| formula | space group | method | remark | result |
|---|---|---|---|---|
| Mo<sub>2</sub>IrRh | P4/mmm | HSE06 | - | density of states within about 0.4 eV of the Fermi level 0.417 states/eV per atom; energy of mixing from MoIr and MoRh in the P4/mmm structure -6.750 meV/atom |
| YGe | P2<sub>1</sub>/m | PBEsol | - | density of states within about 0.4 eV of the Fermi level 0.510 states/eV per atom; highest zone-centre vibration of the computed cell 214.4 cm⁻¹ |
| TaNiCo<sub>4</sub> | F-43m | optB88-vdW | - | density of states within about 0.4 eV of the Fermi level 1.525 states/eV per atom; spin polarisation near the Fermi level -52.43 %; largest spin moment on one atom 0.944 μB |
| NbVRh<sub>4</sub>Sn<sub>2</sub> | Cmmm | LDA | not the ground state | density of states within about 0.4 eV of the Fermi level 0.801 states/eV per atom; spin polarisation near the Fermi level 35.05 %; largest spin moment on one atom 1.436 μB |
| Mg<sub>2</sub>Sc<sub>2</sub>Ni | Fmmm | PBEsol+SOC | - | density of states within about 0.4 eV of the Fermi level 0.720 states/eV per atom |
| RhCu<sub>4</sub> | I4/m | HSE06 | - | density of states within about 0.4 eV of the Fermi level 0.285 states/eV per atom; shear modulus (Hill average) 49.35 GPa; Young's modulus (Hill average) 133.6 GPa; elastic constant C11 206.8 GPa; elastic constant C12 115.2 GPa; elastic constant C13 134.6 GPa |
| Mg<sub>2</sub>ScWS<sub>5</sub>O | P1 | PBEsol | - | density of states within about 0.4 eV of the Fermi level 0.364 states/eV per atom; shear modulus (Hill average) 39.30 GPa; Young's modulus (Hill average) 101.4 GPa; highest zone-centre vibration of the computed cell 566.3 cm⁻¹; energy of mixing from Mg2ScWO6 and Mg2ScWS6 in the R3 structure 52.35 meV/atom; Poisson's ratio (Hill average) 0.291 |
| ordered Ta<sub>4</sub>Al<sub>0.5</sub>Ga<sub>0.5</sub>Ge | P422 | MS-B86bl | - | density of states within about 0.4 eV of the Fermi level 0.586 states/eV per atom; energy of mixing from Ta4AlGe and Ta4GaGe in the I422 structure -0.455 meV/atom |
| SrAgF<sub>4</sub> | I4/mcm | PBEsol | - | density of states within about 0.4 eV of the Fermi level 0.448 states/eV per atom; shear modulus (Hill average) 22.83 GPa; Young's modulus (Hill average) 61.34 GPa; elastic constant C11 87.93 GPa; elastic constant C12 49.36 GPa; elastic constant C13 51.63 GPa |
| Ta<sub>6</sub>Ni<sub>3</sub>Pt | Amm2 | OFR2 | - | density of states within about 0.4 eV of the Fermi level 0.795 states/eV per atom |
| Y2Co4SiGeAs2 | Amm2 | WC | - | density of states within about 0.4 eV of the Fermi level 0.632 states/eV per atom; spin polarisation near the Fermi level 10.53 %; largest spin moment on one atom 0.609 μB |
| SrZn<sub>2</sub>Bi<sub>2</sub> | C2/m | HSE12s | - | density of states within about 0.4 eV of the Fermi level 0.054 states/eV per atom |
| Fe<sub>8</sub>B<sub>3</sub>C | P422 | PBEsol | - | density of states within about 0.4 eV of the Fermi level 0.875 states/eV per atom; spin polarisation near the Fermi level -9.15 %; shear modulus (Hill average) 145.5 GPa; Young's modulus (Hill average) 366.7 GPa; elastic constant C11 476.8 GPa; elastic constant C12 179.7 GPa |
| ordered Pd<sub>3</sub>AuMg<sub>1.5</sub>Cd<sub>0.5</sub> | I4mm | r2SCAN | - | density of states within about 0.4 eV of the Fermi level 0.277 states/eV per atom |
| Mg4NbS3O2 | Cm | SG4 | - | density of states within about 0.4 eV of the Fermi level 0.419 states/eV per atom |
| CaNbO<sub>3</sub> | I4/mcm | LDA | - | density of states within about 0.4 eV of the Fermi level 0.313 states/eV per atom |